Relaxed structures from a DFT study of Hf(HCl)CpNCl adsorbed on Hf/N-terminated HfN(100)

They can include metastable forms and reference structures, such as a clean host or a free molecule. Learned potentials proposed many of the starting structures, and made any amorphous part.

A slab (C5Cl2H6Hf41N41), relaxed in rev-vdW-DF2 with the first 40 atoms held:
95
Lattice="10.1277 0 0 0 10.1277 0 0 0 27.5" pbc="T T F"
N 0.01 0 6
Hf 5.074 0 6
N 3.048 1.013 6
Hf 8.112 1.013 6
Hf 1.023 2.026 6
N 6.087 2.026 6
Hf 4.061 3.038 6
N 9.125 3.038 6
N 2.035 4.051 6
Hf 7.099 4.051 6
Hf 0.01 5.064 6
N 5.074 5.064 6
Hf 3.048 6.077 6
N 8.112 6.077 6
N 1.023 7.089 6
Hf 6.087 7.089 6
N 4.061 8.102 6
Hf 9.125 8.102 6
Hf 2.035 9.115 6
N 7.099 9.115 6
Hf 0.01 0 8.265
N 5.074 0 8.265
Hf 3.048 1.013 8.265
N 8.112 1.013 8.265
N 1.023 2.026 8.265
Hf 6.087 2.026 8.265
N 4.061 3.038 8.265
Hf 9.125 3.038 8.265
Hf 2.035 4.051 8.265
N 7.099 4.051 8.265
N 0.01 5.064 8.265
Hf 5.074 5.064 8.265
N 3.048 6.077 8.265
Hf 8.112 6.077 8.265
Hf 1.023 7.089 8.265
N 6.087 7.089 8.265
Hf 4.061 8.102 8.265
N 9.125 8.102 8.265
N 2.035 9.115 8.265
Hf 7.099 9.115 8.265
Hf 5.043 0.03 10.514
Hf 8.103 1.018 10.515
Hf 1.064 2.023 10.528
Hf 7.071 4.05 10.518
Hf 0.018 5.058 10.515
Hf 3.051 6.054 10.534
N 8.111 6.07 10.548
Hf 6.073 7.082 10.524
Hf 9.127 8.101 10.517
Hf 2.052 9.145 10.516
N 0.011 0.004 10.567
N 3.049 1.02 10.585
N 6.079 2.029 10.565
Hf 4.041 3.035 10.596
N 9.124 3.037 10.561
N 2.043 4.045 10.571
N 5.065 5.059 10.577
N 1.028 7.102 10.563
N 4.06 8.105 10.562
N 7.087 9.118 10.553
Hf 10.122 0.001 12.71
Hf 9.102 3.038 12.691
Hf 8.108 6.089 12.695
Hf 1.005 7.107 12.7
Hf 4.065 8.095 12.703
Hf 7.106 9.104 12.693
N 8.116 1.009 12.821
N 0.985 2.017 12.786
Hf 6.113 2.002 12.754
N 7.109 4.048 12.789
Hf 1.959 4.086 12.796
Hf 5.11 5.095 12.819
N 10.103 5.078 12.824
N 3.031 6.101 12.829
N 6.085 7.11 12.832
N 2.023 9.105 12.809
N 5.08 10.105 12.758
N 4.087 3.074 12.86
N 9.123 8.106 12.851
Hf 3.055 0.987 13.132
N 3.352 1.263 15.042
H 0.513 4.477 15.098
Hf 3.466 3.18 15.275
Cl 5.419 4.885 15.4
Cl 6.303 1.395 15.554
H 7.609 1.584 15.598
C 1.292 4.196 15.807
H 2.416 6.121 16.121
H 0.804 2.051 16.29
C 2.206 5.101 16.439
C 1.363 2.954 16.521
C 2.347 3.083 17.529
C 2.867 4.406 17.471
H 3.663 4.804 18.096
H 2.663 2.299 18.212

A slab (C5Cl2H6Hf41N41), relaxed in rev-vdW-DF2 with the first 40 atoms held:
95
Lattice="10.1277 0 0 0 10.1277 0 0 0 27.5" pbc="T T F"
N 0.01 0 6
Hf 5.074 0 6
N 3.048 1.013 6
Hf 8.112 1.013 6
Hf 1.023 2.026 6
N 6.087 2.026 6
Hf 4.061 3.038 6
N 9.125 3.038 6
N 2.035 4.051 6
Hf 7.099 4.051 6
Hf 0.01 5.064 6
N 5.074 5.064 6
Hf 3.048 6.077 6
N 8.112 6.077 6
N 1.023 7.089 6
Hf 6.087 7.089 6
N 4.061 8.102 6
Hf 9.125 8.102 6
Hf 2.035 9.115 6
N 7.099 9.115 6
Hf 0.01 0 8.265
N 5.074 0 8.265
Hf 3.048 1.013 8.265
N 8.112 1.013 8.265
N 1.023 2.026 8.265
Hf 6.087 2.026 8.265
N 4.061 3.038 8.265
Hf 9.125 3.038 8.265
Hf 2.035 4.051 8.265
N 7.099 4.051 8.265
N 0.01 5.064 8.265
Hf 5.074 5.064 8.265
N 3.048 6.077 8.265
Hf 8.112 6.077 8.265
Hf 1.023 7.089 8.265
N 6.087 7.089 8.265
Hf 4.061 8.102 8.265
N 9.125 8.102 8.265
N 2.035 9.115 8.265
Hf 7.099 9.115 8.265
Hf 5.044 0.03 10.514
Hf 8.103 1.018 10.514
Hf 1.064 2.024 10.529
Hf 7.07 4.05 10.517
Hf 0.018 5.057 10.515
Hf 3.052 6.054 10.534
N 8.111 6.071 10.548
Hf 6.073 7.082 10.523
Hf 9.127 8.102 10.516
Hf 2.052 9.145 10.515
N 0.012 0.004 10.567
N 3.049 1.02 10.585
N 6.078 2.029 10.565
Hf 4.041 3.035 10.598
N 9.124 3.038 10.561
N 2.043 4.045 10.57
N 5.065 5.059 10.577
N 1.028 7.102 10.562
N 4.06 8.105 10.562
N 7.087 9.118 10.553
Hf 10.122 0.001 12.71
Hf 9.102 3.038 12.69
Hf 8.108 6.089 12.695
Hf 1.005 7.108 12.699
Hf 4.065 8.094 12.702
Hf 7.106 9.104 12.693
N 8.116 1.009 12.821
N 0.985 2.018 12.786
Hf 6.114 2.001 12.754
N 7.109 4.048 12.789
Hf 1.958 4.086 12.796
Hf 5.111 5.096 12.819
N 10.102 5.078 12.822
N 3.03 6.102 12.829
N 6.085 7.11 12.832
N 2.023 9.105 12.809
N 5.08 10.105 12.758
N 4.087 3.075 12.863
N 9.123 8.106 12.85
Hf 3.055 0.984 13.129
N 3.355 1.26 15.04
H 0.541 4.516 15.074
Hf 3.476 3.177 15.266
Cl 5.426 4.888 15.399
Cl 6.302 1.401 15.553
H 7.607 1.6 15.599
C 1.312 4.213 15.783
H 2.459 6.119 16.134
H 0.786 2.071 16.237
C 2.23 5.099 16.437
C 1.354 2.964 16.486
C 2.325 3.067 17.509
C 2.868 4.382 17.47
H 3.659 4.762 18.112
H 2.621 2.27 18.186

A slab (C5Cl2H6Hf41N41), relaxed in rev-vdW-DF2 with the first 40 atoms held:
95
Lattice="10.1277 0 0 0 10.1277 0 0 0 27.5" pbc="T T F"
N 0.01 0 6
Hf 5.074 0 6
N 3.048 1.013 6
Hf 8.112 1.013 6
Hf 1.023 2.026 6
N 6.087 2.026 6
Hf 4.061 3.038 6
N 9.125 3.038 6
N 2.035 4.051 6
Hf 7.099 4.051 6
Hf 0.01 5.064 6
N 5.074 5.064 6
Hf 3.048 6.077 6
N 8.112 6.077 6
N 1.023 7.089 6
Hf 6.087 7.089 6
N 4.061 8.102 6
Hf 9.125 8.102 6
Hf 2.035 9.115 6
N 7.099 9.115 6
Hf 0.01 0 8.265
N 5.074 0 8.265
Hf 3.048 1.013 8.265
N 8.112 1.013 8.265
N 1.023 2.026 8.265
Hf 6.087 2.026 8.265
N 4.061 3.038 8.265
Hf 9.125 3.038 8.265
Hf 2.035 4.051 8.265
N 7.099 4.051 8.265
N 0.01 5.064 8.265
Hf 5.074 5.064 8.265
N 3.048 6.077 8.265
Hf 8.112 6.077 8.265
Hf 1.023 7.089 8.265
N 6.087 7.089 8.265
Hf 4.061 8.102 8.265
N 9.125 8.102 8.265
N 2.035 9.115 8.265
Hf 7.099 9.115 8.265
Hf 8.085 0.992 10.526
Hf 1.019 2.011 10.537
Hf 4.057 3.023 10.524
N 9.126 3.033 10.543
Hf 7.094 4.035 10.504
Hf 0.025 5.069 10.519
Hf 3.058 6.109 10.524
N 8.111 6.081 10.55
Hf 6.075 7.127 10.488
Hf 9.112 8.128 10.521
N 0.004 0.005 10.57
Hf 5.066 0.013 10.595
N 3.046 1.017 10.579
N 6.081 2.03 10.553
N 2.042 4.057 10.55
N 5.074 5.069 10.553
N 1.019 7.103 10.572
N 4.066 8.115 10.631
Hf 2.054 9.121 10.55
N 7.089 9.111 10.62
N 6.134 6.956 12.636
Hf 9.148 3.073 12.682
Hf 2.018 4.077 12.697
Hf 5.071 5.069 12.685
Hf 8.132 6.056 12.681
Hf 1.031 7.09 12.716
Hf 10.075 0.003 12.754
N 5.05 0.17 12.758
Hf 2.963 1.035 12.8
N 8.1 1.003 12.769
N 0.989 2.041 12.844
Hf 6.144 2.089 12.775
N 4.046 3.086 12.805
N 7.109 4.083 12.797
N 9.097 8.099 12.825
N 2.002 9.108 12.821
N 0.017 5.083 12.857
N 3.065 6.094 12.853
Hf 4.153 8.099 12.943
Hf 7.002 9.028 12.949
N 5.638 8.566 14.585
Hf 4.906 0.19 15.03
H 1.826 1.327 15.066
Cl 6.618 2.033 15.422
H 8.369 0.829 15.464
Cl 9.494 0.122 15.604
H 2.214 8.809 15.566
C 2.612 0.894 15.693
C 2.755 9.63 16.032
C 3.446 1.632 16.578
H 3.582 2.712 16.565
C 3.693 9.529 17.085
C 4.137 0.716 17.41
H 4.045 8.604 17.535
H 4.869 0.973 18.172

A slab (C5Cl2H6Hf41N41), relaxed in rev-vdW-DF2 with the first 40 atoms held:
95
Lattice="10.1277 0 0 0 10.1277 0 0 0 27.5" pbc="T T F"
N 0.01 0 6
Hf 5.074 0 6
N 3.048 1.013 6
Hf 8.112 1.013 6
Hf 1.023 2.026 6
N 6.087 2.026 6
Hf 4.061 3.038 6
N 9.125 3.038 6
N 2.035 4.051 6
Hf 7.099 4.051 6
Hf 0.01 5.064 6
N 5.074 5.064 6
Hf 3.048 6.077 6
N 8.112 6.077 6
N 1.023 7.089 6
Hf 6.087 7.089 6
N 4.061 8.102 6
Hf 9.125 8.102 6
Hf 2.035 9.115 6
N 7.099 9.115 6
Hf 0.01 0 8.265
N 5.074 0 8.265
Hf 3.048 1.013 8.265
N 8.112 1.013 8.265
N 1.023 2.026 8.265
Hf 6.087 2.026 8.265
N 4.061 3.038 8.265
Hf 9.125 3.038 8.265
Hf 2.035 4.051 8.265
N 7.099 4.051 8.265
N 0.01 5.064 8.265
Hf 5.074 5.064 8.265
N 3.048 6.077 8.265
Hf 8.112 6.077 8.265
Hf 1.023 7.089 8.265
N 6.087 7.089 8.265
Hf 4.061 8.102 8.265
N 9.125 8.102 8.265
N 2.035 9.115 8.265
Hf 7.099 9.115 8.265
Hf 5.043 0.029 10.518
Hf 8.104 1.016 10.517
Hf 1.064 2.023 10.525
Hf 7.072 4.051 10.521
Hf 0.016 5.059 10.514
Hf 3.051 6.056 10.528
N 8.108 6.07 10.548
Hf 6.075 7.083 10.527
Hf 9.126 8.1 10.519
Hf 2.053 9.147 10.518
N 0.011 0.003 10.566
N 3.049 1.019 10.579
N 6.08 2.03 10.566
Hf 4.04 3.03 10.573
N 9.125 3.037 10.565
N 2.043 4.044 10.575
N 5.065 5.059 10.584
N 1.03 7.101 10.567
N 4.06 8.105 10.564
N 7.087 9.117 10.556
Hf 9.109 3.041 12.696
Hf 8.108 6.086 12.699
Hf 1.005 7.101 12.706
Hf 4.063 8.098 12.706
Hf 7.107 9.105 12.697
Hf -0.001 10.127 12.708
N 8.118 1.009 12.823
N 0.986 2.015 12.779
Hf 6.109 2.007 12.753
N 4.093 3.061 12.82
N 7.105 4.048 12.801
Hf 1.97 4.09 12.798
Hf 5.095 5.082 12.826
N 10.115 5.071 12.845
N 3.033 6.103 12.821
N 6.082 7.105 12.837
N 2.026 9.11 12.811
N 5.076 10.111 12.767
N 9.124 8.106 12.852
Hf 3.056 1.013 13.161
N 3.305 1.295 15.071
Hf 3.324 3.199 15.413
H 0.345 4.451 15.397
Cl 5.29 4.863 15.426
Cl 6.296 1.395 15.557
H 7.604 1.543 15.604
C 1.126 4.16 16.095
H 0.721 1.978 16.467
H 2.223 6.089 16.451
C 1.272 2.881 16.716
C 2.06 5.045 16.714
C 2.317 2.972 17.672
C 2.798 4.31 17.667
H 2.686 2.158 18.29
H 3.617 4.693 18.271

A slab (C5Cl2H6Hf41N41), relaxed in rev-vdW-DF2 with the first 40 atoms held:
95
Lattice="10.1277 0 0 0 10.1277 0 0 0 27.5" pbc="T T F"
N 0.01 0 6
Hf 5.074 0 6
N 3.048 1.013 6
Hf 8.112 1.013 6
Hf 1.023 2.026 6
N 6.087 2.026 6
Hf 4.061 3.038 6
N 9.125 3.038 6
N 2.035 4.051 6
Hf 7.099 4.051 6
Hf 0.01 5.064 6
N 5.074 5.064 6
Hf 3.048 6.077 6
N 8.112 6.077 6
N 1.023 7.089 6
Hf 6.087 7.089 6
N 4.061 8.102 6
Hf 9.125 8.102 6
Hf 2.035 9.115 6
N 7.099 9.115 6
Hf 0.01 0 8.265
N 5.074 0 8.265
Hf 3.048 1.013 8.265
N 8.112 1.013 8.265
N 1.023 2.026 8.265
Hf 6.087 2.026 8.265
N 4.061 3.038 8.265
Hf 9.125 3.038 8.265
Hf 2.035 4.051 8.265
N 7.099 4.051 8.265
N 0.01 5.064 8.265
Hf 5.074 5.064 8.265
N 3.048 6.077 8.265
Hf 8.112 6.077 8.265
Hf 1.023 7.089 8.265
N 6.087 7.089 8.265
Hf 4.061 8.102 8.265
N 9.125 8.102 8.265
N 2.035 9.115 8.265
Hf 7.099 9.115 8.265
Hf 8.073 1.021 10.526
Hf 1.023 2.025 10.533
Hf 4.075 3.009 10.521
Hf 7.093 4.026 10.509
Hf 0.005 5.054 10.517
Hf 3.05 6.082 10.524
Hf 6.084 7.111 10.519
Hf 9.107 8.114 10.515
Hf 2.052 9.127 10.519
Hf 5.086 0.011 10.631
N 10.125 0.002 10.556
N 3.054 1.016 10.57
N 6.084 2.03 10.582
N 9.121 3.035 10.557
N 2.042 4.049 10.565
N 5.076 5.061 10.559
N 8.105 6.071 10.558
N 1.013 7.094 10.552
N 4.067 8.111 10.562
N 7.103 9.118 10.556
Hf 9.145 3.042 12.745
Hf 2.034 4.075 12.712
Hf 5.062 5.083 12.698
Hf 8.116 6.071 12.696
Hf 1.008 7.083 12.696
Hf 4.022 8.042 12.724
Hf 0.001 10.122 12.688
Hf 2.991 1.02 12.771
N 8.134 1.009 12.762
N 1.013 2.025 12.844
N 4.043 3.072 12.773
N 7.106 4.088 12.784
N -0.001 5.073 12.845
N 6.085 7.075 12.804
N 9.145 8.093 12.798
N 2.018 9.103 12.81
Hf 7.131 9.071 12.807
N 3.036 6.066 12.867
N 5.065 10.113 12.931
Hf 6.112 2.116 13.026
N 6.035 1.884 14.998
Hf 5.191 0.183 15.126
H 1.967 0.84 15.055
H 2.533 8.326 15.372
Cl 7.221 8.864 15.436
Cl 8.897 2.921 15.553
C 2.785 0.423 15.657
H 10.101 3.389 15.771
C 3.004 9.148 15.91
C 3.503 1.153 16.658
H 3.545 2.235 16.75
C 3.885 9.037 17.004
H 4.28 8.108 17.411
C 4.198 0.22 17.465
H 4.868 0.466 18.286

A slab (C5Cl2H6Hf41N41), relaxed in rev-vdW-DF2 with the first 40 atoms held:
95
Lattice="10.1277 0 0 0 10.1277 0 0 0 27.5" pbc="T T F"
N 0.01 0 6
Hf 5.074 0 6
N 3.048 1.013 6
Hf 8.112 1.013 6
Hf 1.023 2.026 6
N 6.087 2.026 6
Hf 4.061 3.038 6
N 9.125 3.038 6
N 2.035 4.051 6
Hf 7.099 4.051 6
Hf 0.01 5.064 6
N 5.074 5.064 6
Hf 3.048 6.077 6
N 8.112 6.077 6
N 1.023 7.089 6
Hf 6.087 7.089 6
N 4.061 8.102 6
Hf 9.125 8.102 6
Hf 2.035 9.115 6
N 7.099 9.115 6
Hf 0.01 0 8.265
N 5.074 0 8.265
Hf 3.048 1.013 8.265
N 8.112 1.013 8.265
N 1.023 2.026 8.265
Hf 6.087 2.026 8.265
N 4.061 3.038 8.265
Hf 9.125 3.038 8.265
Hf 2.035 4.051 8.265
N 7.099 4.051 8.265
N 0.01 5.064 8.265
Hf 5.074 5.064 8.265
N 3.048 6.077 8.265
Hf 8.112 6.077 8.265
Hf 1.023 7.089 8.265
N 6.087 7.089 8.265
Hf 4.061 8.102 8.265
N 9.125 8.102 8.265
N 2.035 9.115 8.265
Hf 7.099 9.115 8.265
Hf 5.044 0.03 10.516
Hf 8.103 1.017 10.516
Hf 1.064 2.023 10.527
Hf 7.072 4.051 10.519
Hf 0.016 5.059 10.514
Hf 3.052 6.056 10.53
N 8.11 6.07 10.547
Hf 6.074 7.083 10.526
Hf 9.127 8.101 10.518
Hf 2.053 9.146 10.517
N 0.011 0.004 10.566
N 3.049 1.02 10.582
N 6.08 2.029 10.566
Hf 4.041 3.032 10.584
N 9.125 3.037 10.564
N 2.043 4.044 10.573
N 5.065 5.059 10.581
N 1.029 7.102 10.564
N 4.06 8.105 10.563
N 7.087 9.117 10.555
Hf 10.125 0 12.708
Hf 9.107 3.04 12.695
Hf 8.109 6.088 12.697
Hf 1.006 7.104 12.702
Hf 4.064 8.096 12.704
Hf 7.107 9.105 12.695
N 8.118 1.01 12.823
N 0.985 2.016 12.78
Hf 6.111 2.005 12.754
N 4.09 3.068 12.842
N 7.108 4.048 12.796
Hf 1.966 4.091 12.794
Hf 5.103 5.089 12.823
N 10.111 5.073 12.838
N 3.032 6.103 12.825
N 6.084 7.108 12.835
N 2.025 9.107 12.809
N 5.078 10.108 12.762
N 9.124 8.106 12.852
Hf 3.055 0.999 13.145
N 3.324 1.278 15.054
Hf 3.393 3.191 15.344
H 0.498 4.634 15.294
Cl 5.353 4.874 15.412
Cl 6.294 1.394 15.558
H 7.6 1.568 15.611
C 1.246 4.26 15.991
H 0.667 2.102 16.268
H 2.474 6.084 16.454
C 1.272 2.952 16.574
C 2.22 5.05 16.675
C 2.277 2.932 17.569
C 2.868 4.224 17.622
H 2.567 2.068 18.161
H 3.689 4.522 18.27

A slab (C5Cl2H6Hf41N41), relaxed in rev-vdW-DF2 with the first 40 atoms held:
95
Lattice="10.1277 0 0 0 10.1277 0 0 0 27.5" pbc="T T F"
N 0.01 0 6
Hf 5.074 0 6
N 3.048 1.013 6
Hf 8.112 1.013 6
Hf 1.023 2.026 6
N 6.087 2.026 6
Hf 4.061 3.038 6
N 9.125 3.038 6
N 2.035 4.051 6
Hf 7.099 4.051 6
Hf 0.01 5.064 6
N 5.074 5.064 6
Hf 3.048 6.077 6
N 8.112 6.077 6
N 1.023 7.089 6
Hf 6.087 7.089 6
N 4.061 8.102 6
Hf 9.125 8.102 6
Hf 2.035 9.115 6
N 7.099 9.115 6
Hf 0.01 0 8.265
N 5.074 0 8.265
Hf 3.048 1.013 8.265
N 8.112 1.013 8.265
N 1.023 2.026 8.265
Hf 6.087 2.026 8.265
N 4.061 3.038 8.265
Hf 9.125 3.038 8.265
Hf 2.035 4.051 8.265
N 7.099 4.051 8.265
N 0.01 5.064 8.265
Hf 5.074 5.064 8.265
N 3.048 6.077 8.265
Hf 8.112 6.077 8.265
Hf 1.023 7.089 8.265
N 6.087 7.089 8.265
Hf 4.061 8.102 8.265
N 9.125 8.102 8.265
N 2.035 9.115 8.265
Hf 7.099 9.115 8.265
Hf 5.093 0.038 10.533
Hf 8.108 1.05 10.524
Hf 1.02 2.062 10.508
N 6.093 2.05 10.545
Hf 4.083 3.077 10.528
Hf 10.123 5.061 10.472
Hf 3.034 6.051 10.514
Hf 6.101 7.05 10.509
Hf 9.13 8.061 10.508
Hf 2.024 9.079 10.498
N 0.011 0 10.584
N 3.039 1.014 10.576
N 9.118 3.034 10.614
N 2.035 4.044 10.613
Hf 7.105 4.051 10.615
N 5.083 5.067 10.589
N 8.1 6.075 10.618
N 1.021 7.082 10.625
N 4.067 8.105 10.569
N 7.113 9.106 10.571
N 10.07 5.034 12.561
Hf 3.063 1.016 12.693
N 3.1 6.132 12.719
N 6.11 7.127 12.744
Hf 4.059 8.139 12.692
Hf 7.077 9.135 12.688
Hf 0.018 10.094 12.701
N 8.16 1.02 12.794
N 1.064 1.935 12.759
Hf 6.075 1.94 12.778
N 4.015 3.038 12.786
N 9.095 8.176 12.757
N 2.022 9.084 12.828
N 5.057 10.101 12.845
N 7.119 4.034 12.882
Hf 1.976 4.112 12.909
Hf 1.007 6.981 12.921
Hf 9.288 3.044 12.969
Hf 5.018 5.125 13.03
Hf 8.237 6.139 12.975
C 0.717 4.011 14.905
C 1.126 5.448 14.855
C 10.002 6.272 14.909
Hf 6.969 4.067 15.04
N 5.353 5.076 14.972
C 9.375 3.906 15.211
C 8.83 5.374 15.257
Cl 6.17 1.666 15.44
H 1.364 3.312 15.464
H 1.991 5.757 15.462
H 10.041 7.203 15.499
H 9.19 3.31 16.127
H 8.403 5.682 16.241
H 6.245 2.753 17.663
Cl 6.895 3.84 17.979
